When dissolved Be in Ta4N5 (I4/m) (rich limits set by the pure elements or spontaneous vacancies, ignoring other compounds) is calculated with optB86b-vdW on r2SCAN geometries (remark: not checked against measurements; this route is in doubt), the Q_int (equilibrium, Ta-rich, from the most stable site) is 4.74 eV and the Q_int (equilibrium, N-rich, from the most stable site) is 6.39 eV.

When Ru_W + H adatom pair in a suspended 2H-WSe₂ monolayer is calculated with HSE06 hybrid DFT (remark: the same atoms are lower as another defect; such sites, shapes and spins missed their lab check), the M_tot (spin only, q = -1) is 0.0 Bohr magnetons, the separation between the Ru atom and its closest neighbour, Se, for q = -1 is 2.39 Å, the Bader charge of Ru for the defect in charge state -1 is 0.20 e, the separation between the H atom and its closest neighbour, Se, for q = -1 is 1.50 Å, the vertical height of H above the outermost atomic layer of the monolayer, charge state -1 is 1.13 Å and the Bader charge of H for the defect in charge state -1 is -0.13 e.

We ran r2SCAN on HSE06 geometries on a defect pair of gallium at the zirconium position and aluminum at the zirconium position in m-ZrO₂ (charge -1, spin 1/2, about C1 symmetry, nucleus: Ga with 4 O at 1.91 to 1.93 Å, part of the defect, 2.69 Å from the atom with the most spin) (remark: this charge is never the stable one; the isotropic part lacks core polarization; in a test radical the isotropic part was over 25% off the all-electron value) and found that its isotropic hyperfine parameter a(⁶⁹Ga) is -33.3 MHz and its axial hyperfine coupling constant b of ⁶⁹Ga (with A∥ = a + 2b) is -0.56 MHz.

We ran r2SCAN meta-GGA on Al1 Sc1 (Pm3̄m, cubic) (remark: not checked against measurements) and found that its bulk ballistic conductance per unit area along [100] at room temperature is 0.379 ×10¹⁵ S/m².

When the mean spectrum of 8 random O atoms in amorphous In-Ga-O with In:Ga = 1:5 (defect-free, quenched sample 3, 1 eV broadening, energy scale calibrated to ZnO's measured peak) is calculated with r2SCAN with a full core hole (remark: such values missed their lab check; a learned potential made the glass), the E_onset (O K-edge, σ = 0.25 Mb) is 532.58 eV, the spectral centroid Ec of the oxygen K-edge absorption in the range 528 to 548 eV is 538.75 eV, the energy of the 1st of 2 peaks in the oxygen K-edge X-ray absorption spectrum is 534.5 eV and the hν at the 2nd of 2 O K-edge absorption maxima is 539.4 eV.

We ran HSE06 on r2SCAN geometries on the 18 In atoms in amorphous In-Ga-Zn oxide (In:Ga:Zn = 1:2:1) (defect-free, quenched sample 7) (remark: such values missed their lab check, which had only other elements; a learned potential made the glass) and found that its mean absolute C_Q(¹¹⁵In) (all sites) is 206 MHz, its site-averaged magnitude of the ¹¹⁵In NMR quadrupolar coupling C_Q (6 sites with 5 O in the first coordination shell) is 217 MHz and its site-averaged magnitude of the ¹¹⁵In NMR quadrupolar coupling C_Q (11 sites with 6 O in the first coordination shell) is 204 MHz.

When Ba-doped Sr₄Ti₃O₁₀ (Ruddlesden-Popper phase, 1 Sr replaced per 2 formula units) (stress-free, space group Amm2, the ideal Ruddlesden-Popper cell's axes a ≤ b, single domain at 0 K and fixed strain) is calculated with r2SCAN+rVV10 with PBEsol's Born charges and ε∞ (remark: this method missed its lab check; a very soft mode makes the permittivity uncertain along one axis; functionals disagree over twofold along one direction), the average static permittivity ⟨εs⟩ is 332, the εa(0) is 478, the static εr along b is 478 and the c-axis static κ is 39.4.

We ran LAK + Landauer transport on Mo at the Σ9 (221)[1-10] symmetric tilt grain boundary in fcc Rh (substituting for Rh, 1.15 solute atoms per nm²) (remark: the same calculation in r2SCAN missed its lab check on pure metals' clean boundaries; may not be converged) and found that its change in specific resistance relative to the clean grain boundary is 0.045 fΩ m², its area-specific resistance is 0.442 fΩ m², its R̄ is 50.1 % and its Landauer conductance per unit area is 1.134 ×10¹⁵ S/m².

When HF attack on a Ge(OH)F₂-OSiH₃ cluster representing oxidized SiGe with Ge–O bond rupture in aqueous medium (3 further explicit waters, etchant at 1 mol/L, an alternative to the lowest path found, associative path) is calculated with PBE0-D3(BJ)/SMD//B3LYP-D4 (remark: this method missed its lab check), the effective activation Gibbs energy at 25 °C (maximum rise above the lowest preceding minimum, reactants included) is 43.7 kJ mol⁻¹.

We ran LAK on r2SCAN geometries on an O atom (bonded to 3 Ga; 3.48 Å from the defect) at interstitial H (charge -1; as a hydroxyl; nearest metals Ga at 2.4 Å, Ga at 2.5 Å, Ga at 2.7 Å, Ga at 3.3 Å and Ga at 3.3 Å) in amorphous Ga₂O₃ (remark: such values missed their lab check; a learned potential made the glass; metals trap two of the electrons; includes a lasting rearrangement of the glass) and found that its ¹⁷O quadrupole coupling constant (C_Q) is 4.35 MHz.

When CO adsorbed on GaAs(110), with one OH on each top Ga and one H on each top As (coverage 0.74 per nm², intact) is calculated with rev-vdW-DF2//r2SCAN+rVV10 (remark: not checked against measurements; the surface is metastable, as it has a lower form; at best metastable, as a reacted form is lower in r2SCAN+rVV10), the adsorption energy (negative if bound) is -0.18 eV.

When an ordered monolayer of the thiol C6H6S (R-SH → RS* + H*, R = phenyl, H* on a surface anion) on bare tetragonal SrTiO3(001), SrO-ended (4.95 molecules per nm², 3 per cell) is calculated with rev-vdW-DF2 (remark: not checked against measurements; protons moved, so the layer isn't quite the equation's product), the reaction energy per molecule relative to the uncoated surface and gas-phase molecules (negative = favorable) is -1.46 eV and the monolayer formation energy per unit area from the uncoated surface and the gas (negative if favourable) is -7.2 eV/nm².

When the aqueous Al(OH)₂(H₂O)-PH₂ + HCl reaction (Al–P cleavage, AlP cluster model) (3 further explicit waters, etchant at 1 mol/L, its parts already together, a path on which the metal first binds the new group) is calculated with ωB97M-V/SMD//B3LYP-D4 (remark: this method missed its lab check; the change with temperature is unreliable; the metal has fewer neighbors than in many solids, so may react far more easily than its film; the metal may hold too few waters; ωB97M-V's barriers on metals are below measured ones), the effective activation Gibbs energy at 80 °C (maximum rise above the lowest preceding minimum, reactants included) is 46.8 kJ mol⁻¹ and the log₁₀(k_TST/s⁻¹) per bond (80 °C, [preassociated etchant] = 1 M) is 5.9.

We ran HISS on V_O near the SiO₂/Si(110) interface (4.3 Å into the amorphous SiO2 from interface 1, at a site bonded to 2 Si) (remark: one site in one model; shallow levels aren't counted) and found that its thermodynamically stable charge state across the entire band gap of Si is 0.00 e.

When gaseous Sn(dmae)2⁺ (doublet, cation of: bis(2-dimethylaminoethoxo)tin) is calculated with ωB97X-D3(BJ), the E_ZPE is 8.001 eV.

We ran RPBE//r2SCAN+rVV10 on the reaction Hf* + 4 F* + 2 SiI4(g) → HfF2I2(g) + 2 SiFI3(g) at the added Hf atom (originally bonded to 6 F) on HfF₄(100) with one added HfF₄ unit (1.52 nm² cell) (remark: r2SCAN+rVV10 missed its lab check on which materials etch) and found that its overall reaction energy, normalised to the number of atoms removed is -0.37 eV.

We ran DFT (PBEsol) on the band of the umbrella of CH3 bonded to Si (3 modes per cell) at the reacting site after the step SiMe3(NMe2) → SiMe3* + NMe2* on clean h-La₂O₃(0001) surface (1.2 nm² cell) (remark: not checked against measurements; the product may have lower forms; rough, from few k-points) and found that its IR intensity per cell summed over both in-plane directions is 74 km/mol.

When the aqueous cleavage of the Si-N bond of Si(OSi(OH)3)(OH)2-NHSiH3 (a cluster model of nitride with silica on it) by two HF (3 further explicit waters, etchant at 1 mol/L, its parts already together, associative path) is calculated with LC-ωPBE-D3(BJ)/SMD//B3LYP-D4 (remark: this method missed its lab check; the change with temperature is unreliable; ωB97M-V's Si-N barriers are far below those from measured etch rates), the log₁₀(k_TST/s⁻¹) per bond (80 °C, [preassociated etchant] = 1 M) is 5.9.

We ran PBEsol on HSE06 geometries on a defect pair of the gallium vacancy and indium at the gallium position in Ga1 N1 (charge -1, spin 1, about Cs symmetry, nucleus: Ga with 4 N at 1.92 to 1.96 Å, 1.92 Å from the atom with the most spin, mean of 2 alike) and found that its e²qQ/h for ⁶⁹Ga is 12.7 MHz and its site spin magnetisation (Voronoi-cell integration) is -0.002 electrons.

When an O atom (neighbours Ga at 1.87 Å (which has 4 O), Zn at 1.89 Å (3 O), In at 2.08 Å (5 O); 3.74 Å from the defect) at an O vacancy holding one H (charge -1; as H on metal; the missing O was bonded to 2 In, 1 Ga and 1 Zn; nearest metals Ga at 2.1 Å, In at 2.2 Å, Zn at 2.2 Å, In at 2.4 Å and Zn at 3.2 Å) in amorphous In-Ga-Zn-O (In:Ga:Zn = 1:3:2) is calculated with HSE06 on r2SCAN geometries (remark: such values missed their lab check; a learned potential made the glass; it may ionize in a larger cell; metals trap two of the electrons, and in HSE06 such forms are almost never as stable as charge +1), the ¹⁷O quadrupole coupling constant (C_Q) is 5.08 MHz and the electric field gradient asymmetry parameter is 0.07.

When tetragonal (P42/nmc) Hf0.5Zr0.5O2 with Y on 3.12% of the cation sites and F on 1.56% of the anion sites (stress-free, one quasi-random Zr16Hf15YO63F cell) is calculated with HSE06 hybrid DFT (remark: not checked against measurements), the mean high-frequency relative permittivity is 4.55.

We ran harmonic transition-state theory on r2SCAN+rVV10//rev-vdW-DF2 on the reaction MoO2(acac)2* → MoO(acac)2* + O* on Mo(110) precovered with 4.6 H per nm² (1.75 nm² cell, acac: acetylacetonate) (remark: the same calculation in rev-vdW-DF2 missed its lab check on clean surfaces' barriers; may be too fast, as any rise to the separated fragments isn't counted) and found that its decadic logarithm of the reactive sticking coefficient at 300 °C in the absence of blocking by the layer is 0.0.

We ran BEEF-vdW on rev-vdW-DF2 geometries on an ordered monolayer of the silanetriol C7H10O3Si (O-H* + R-Si(OH)3 → O-Si(OH)2R* + H2O, R = benzyl) on β-phase Si₃N₄(0001) (areal densities: OH 6.0 nm⁻², NH 6.0 nm⁻²) (4 molecules per nm², 2 per cell) (remark: not checked against measurements; the silanes aren't cross-linked; the uncoated surface has a lower, rebuilt form) and found that its reaction energy per molecule relative to the uncoated surface and gas-phase molecules (negative = favorable) is -0.46 eV.

We ran r2SCAN+rVV10 on the band of the bend of CH bonded to two C and Ru (mixed with the C-C stretch of CH bonded to two C and Ru; the 4th highest in wavenumber of 6 such; 2 modes per cell) at the reacting site after the step RuCp2 → C10H9Ru* + H* (RuCp2 dissociates at a C-H bond of a ring) on clean Ru(0001) (1.0 nm² cell) (remark: such values missed their lab check in r2SCAN+rVV10; the product may have lower forms) and found that its intensity-weighted band center in the harmonic approximation is 1013 cm^-1 and its ν̃_harm with H replaced by ²H is 777 cm^-1.

We ran r2SCAN meta-GGA on an O atom (bonded to 2 In and 3 Zn; 2.90 Å from the defect) at an O vacancy (charge 0; the missing O was bonded to 1 In and 3 Zn; nearest metals Zn at 1.5 Å, Zn at 1.7 Å, Zn at 1.8 Å, In at 2.8 Å and In at 2.9 Å) in amorphous In-Zn oxide (In:Zn = 1:2) (remark: not checked against measurements; a learned potential made the glass; with the core hole its sign may differ) and found that its initial-state oxygen 1s core-electron binding energy minus its mean value in the film without defects is -0.01 eV and its O 1s BE shift (initial state only, same atom, defective minus pristine) is 0.10 eV.

We ran r2SCAN meta-GGA on Be on Zr's site in amorphous Ru50Zr50 (mean over sites) (remark: this method missed its lab check; a learned potential made the glass; only 1 site gave a value; sites were chosen for an easy hop of the host's atom) and found that its vacancy-mechanism activation energy referenced to Zr self-diffusion, ΔEm − Eb with Eb positive for attraction is 0.05 eV.

We ran r2SCAN ΔSCF on HSE06 geometries on an O atom (bonded to 2 Si at 1.63 to 1.65 Å with an angle of 123°; 3.4 Å from the defect's centre; 0.3 Å into the amorphous SiO2 from the interface) at interstitial H (charge 0; spin moment 1 μB; 0.1 Å into the 4H-SiC from the interface) in a stack of SiO₂-covered 4H-SiC(11̄00) (remark: atoms' shifts narrowly missed their lab check; one small model of the interface; the mean of any spin-split line) and found that its ΔEB(O 1s) relative to the same atom in the defect-free system is -0.01 eV.

When Si–H bond breaking in the silicon cluster model Si(SiH₃)(OH)₂–H by the F⁻ anion and NH₄⁺ cation in aqueous solution (3 further explicit waters, etchant at 1 mol/L, its parts already together, associative path) is calculated with LC-ωPBE-D3(BJ)/SMD//B3LYP-D4 (remark: this method missed its lab check), the effective activation Gibbs energy at 25 °C (maximum rise above the lowest preceding minimum, reactants included) is 72.1 kJ mol⁻¹ and the log₁₀(k_TST/s⁻¹) per bond (25 °C, [preassociated etchant] = 1 M) is 0.2.

When a Zn atom (bonded to 4 O; 3.06 Å from the defect) at an O vacancy holding one H (charge -1; as H on metal; the missing O was bonded to 2 In and 2 Zn; nearest metals In at 1.4 Å, In at 2.3 Å, Zn at 2.4 Å, Zn at 3.1 Å and Zn at 3.1 Å) in amorphous In-Ga-Zn-O (In:Ga:Zn = 2:1:3) is calculated with LAK on r2SCAN geometries (remark: such values missed their lab check; a learned potential made the glass; it may ionize in a larger cell; metals trap two of the electrons, and in HSE06 such forms are almost never as stable as charge +1), the electric quadrupole interaction constant C_Q(⁶⁷Zn) is 13.1 MHz.

When tungsten at the titanium position in rutile TiO₂ (charge 0, spin 1, about Cs symmetry, nucleus: Ti with 6 O at 1.93 to 2.00 Å, 3.56 Å from the atom with the most spin) is calculated with HSE06 hybrid DFT (remark: hardly checked against measurements for such a metal; much of the isotropic part may be the PAW potential's error; the orbital term is left out, and may be large), the ⁴⁷Ti isotropic hyperfine coupling constant is -6.22 MHz.

When antimony at the zinc position in ordered ZnSe₀.₂₅S₀.₇₅ (P4̄3m, cubic) (an ordered alloy) is calculated with HSE06 hybrid DFT, the lowest stable charge state q is -1 e.

When an N atom (in C6H18N3Zr; bonded to 2 C and Zr, and to Si of the surface) of reacted Zr(NMe2)4 (split into C6H18FN3Zr (with F from the slab, on O and Si) and C2H6N (on Si)) on α-cristobalite SiO2(101) with 4.9 F per nm² (coverage 0.61 per nm²) is calculated with PBEsol ΔSCF on r2SCAN+rVV10 geometries (remark: its lab check passed, but had no case like this; other products may be lower), the BE(N 1s) relative to E_vac of the surface prior to adsorption (single-line experimental calibration) is 405.25 eV.